Simulation summary

r2SCAN + SOC gives VTiSe4 (C2/m) a magnetocrystalline anisotropy coefficient of 0.099 MJ/m³ and a magnetocrystalline anisotropy (MCA) of 0.079 meV per magnetic atom.

r2SCAN + SOC gives Al5Ru4Mn (P4/mmm) a magnetocrystalline anisotropy coefficient of -0.12 MJ/m³ and a magnetocrystalline anisotropy (MCA) of -0.10 meV per magnetic atom.

r2SCAN + SOC gives FeAu2ScO6 (C2/c) a magnetocrystalline anisotropy coefficient of 0.11 MJ/m³ and a magnetocrystalline anisotropy (MCA) of 0.084 meV per magnetic atom.

r2SCAN + SOC predicts that CoMn2 (I4/mmm) has a magnetocrystalline anisotropy coefficient of -1.73 MJ/m³ and a magnetocrystalline anisotropy (MCA) of -0.14 meV per magnetic atom.

r2SCAN + SOC gives FeSc(AsO4)2 (I-4m2) a magnetocrystalline anisotropy coefficient of 0.0086 MJ/m³ and a magnetocrystalline anisotropy (MCA) of 0.0072 meV per magnetic atom.

r2SCAN + SOC gives Cu4Co3Zr2 (Fmmm) a magnetocrystalline anisotropy coefficient of 0.076 MJ/m³, a magnetocrystalline anisotropy (MCA) of 0.019 meV per magnetic atom, an anisotropy field Ba of 0.55 T, a magnetic hardness parameter √(K/(μ₀M_s²)) of 0.88 and an upper bound on (BH)_max of 24 kJ/m³.

r2SCAN + SOC gives Co15Ti2Y2 (R-3m) a magnetocrystalline anisotropy coefficient of 0.49 MJ/m³, a magnetocrystalline anisotropy (MCA) of 0.051 meV per magnetic atom, an anisotropy field Ba of 1.2 T, a magnetic hardness parameter √(K/(μ₀M_s²)) of 0.78 and an upper bound on (BH)_max of 201 kJ/m³.

r2SCAN + SOC gives MnCoN2 (I-42d) a magnetocrystalline anisotropy coefficient of 0.42 MJ/m³ and a magnetocrystalline anisotropy (MCA) of 0.053 meV per magnetic atom.

r2SCAN + SOC gives ScMnCoGe2 (I-4m2) a magnetocrystalline anisotropy coefficient of -0.68 MJ/m³ and a magnetocrystalline anisotropy (MCA) of -0.16 meV per magnetic atom.

r2SCAN + SOC gives Al2Pt4Ni3 (C2/m) a magnetocrystalline anisotropy coefficient of 1.75 MJ/m³ and a magnetocrystalline anisotropy (MCA) of 0.44 meV per magnetic atom.

r2SCAN + SOC gives Pt9CoNb2 (P4/mmm) a magnetocrystalline anisotropy coefficient of 0.55 MJ/m³ and a magnetocrystalline anisotropy (MCA) of 0.63 meV per magnetic atom.

r2SCAN + SOC gives CuNi (Cm) a magnetocrystalline anisotropy coefficient of 0.87 MJ/m³ and a magnetocrystalline anisotropy (MCA) of 0.12 meV per magnetic atom.

r2SCAN + SOC predicts that RhFe2Hf3 (P4/mmm) has a magnetocrystalline anisotropy coefficient of 0.30 MJ/m³ and a magnetocrystalline anisotropy (MCA) of 0.089 meV per magnetic atom.

r2SCAN + SOC gives Ni9CoZr2 (P4/mmm) a magnetocrystalline anisotropy coefficient of 0.64 MJ/m³, a magnetocrystalline anisotropy (MCA) of 0.29 meV per magnetic atom, an anisotropy field Ba of 4.7 T, a magnetic hardness parameter √(K/(μ₀M_s²)) of 2.61 and an upper bound on (BH)_max of 24 kJ/m³.

r2SCAN + SOC predicts that V3Co2Ga2 (R-3m) has a magnetocrystalline anisotropy coefficient of 0.065 MJ/m³ and a magnetocrystalline anisotropy (MCA) of 0.0090 meV per magnetic atom.

r2SCAN + SOC predicts that Mn6Ni16Si7 (Fm-3m) has a magnetocrystalline anisotropy coefficient of -0.34 MJ/m³ and a magnetocrystalline anisotropy (MCA) of -0.12 meV per magnetic atom.

r2SCAN + SOC predicts that Cu3Pd4Ni2 (C2/m) has a magnetocrystalline anisotropy coefficient of 0.18 MJ/m³, a magnetocrystalline anisotropy (MCA) of 0.066 meV per magnetic atom, an anisotropy field Ba of 2.0 T, a magnetic hardness parameter √(K/(μ₀M_s²)) of 2.07 and an upper bound on (BH)_max of 11 kJ/m³.

r2SCAN + SOC gives chromium sulfur bromide (Pmmn) a magnetocrystalline anisotropy coefficient of 0.020 MJ/m³ and a magnetocrystalline anisotropy (MCA) of 0.0084 meV per magnetic atom.

r2SCAN + SOC predicts that GaNiCoTa (F-43m) has a magnetocrystalline anisotropy coefficient of 1.26 MJ/m³ and a magnetocrystalline anisotropy (MCA) of 0.41 meV per magnetic atom.

r2SCAN + SOC predicts that TiYSb (I4/mmm) has a magnetocrystalline anisotropy coefficient of 0.013 MJ/m³ and a magnetocrystalline anisotropy (MCA) of 0.0056 meV per magnetic atom.

r2SCAN + SOC predicts that Ni14FeTi (P4/mmm) has a magnetocrystalline anisotropy coefficient of 0.19 MJ/m³, a magnetocrystalline anisotropy (MCA) of 0.014 meV per magnetic atom, an anisotropy field Ba of 0.62 T, a magnetic hardness parameter √(K/(μ₀M_s²)) of 0.64 and an upper bound on (BH)_max of 115 kJ/m³.

r2SCAN + SOC gives MnSc3Se6 (R-3) a magnetocrystalline anisotropy coefficient of 0.042 MJ/m³ and a magnetocrystalline anisotropy (MCA) of 0.063 meV per magnetic atom.

r2SCAN + SOC gives SnPd6V (P4/mmm) a magnetocrystalline anisotropy coefficient of -0.22 MJ/m³ and a magnetocrystalline anisotropy (MCA) of -0.17 meV per magnetic atom.

r2SCAN + SOC predicts that Gd2O6Se (I-42m) has a magnetocrystalline anisotropy coefficient of -0.017 MJ/m³ and a magnetocrystalline anisotropy (MCA) of -0.0069 meV per magnetic atom.

r2SCAN + SOC predicts that CrMoZr (Imma) has a magnetocrystalline anisotropy coefficient of 0.41 MJ/m³ and a magnetocrystalline anisotropy (MCA) of 0.13 meV per magnetic atom.

r2SCAN + SOC predicts that IrFe5Ti6 (Cmmm) has a magnetocrystalline anisotropy coefficient of 0.63 MJ/m³ and a magnetocrystalline anisotropy (MCA) of 0.13 meV per magnetic atom.

r2SCAN + SOC predicts that ZnFe3Nb2 (R-3m) has a magnetocrystalline anisotropy coefficient of 1.06 MJ/m³ and a magnetocrystalline anisotropy (MCA) of 0.18 meV per magnetic atom.

r2SCAN + SOC predicts that Fe5MoV6 (Immm) has a magnetocrystalline anisotropy coefficient of 0.020 MJ/m³ and a magnetocrystalline anisotropy (MCA) of 0.0018 meV per magnetic atom.

r2SCAN + SOC predicts that AuV3 (Cmmm) has a magnetocrystalline anisotropy coefficient of 0.75 MJ/m³.

r2SCAN + SOC predicts that Mn2CoSe4 (C2/m) has a magnetocrystalline anisotropy coefficient of 0.085 MJ/m³, a magnetocrystalline anisotropy (MCA) of 0.023 meV per magnetic atom, an anisotropy field Ba of 0.27 T, a magnetic hardness parameter √(K/(μ₀M_s²)) of 0.41 and an upper bound on (BH)_max of 112 kJ/m³.

r2SCAN + SOC predicts that diiron boride (Fddd) has a magnetocrystalline anisotropy coefficient of 0.0033 MJ/m³ and a magnetocrystalline anisotropy (MCA) of 0.0003 meV per magnetic atom. When Fe2B (tetragonal, I4/mcm) is measured, the magnetic anisotropy constant is -0.43 MJ/m³ (293 K).

r2SCAN + SOC gives Pd6NiFe2 (Fmmm) a magnetocrystalline anisotropy coefficient of 0.024 MJ/m³ and a magnetocrystalline anisotropy (MCA) of 0.0062 meV per magnetic atom.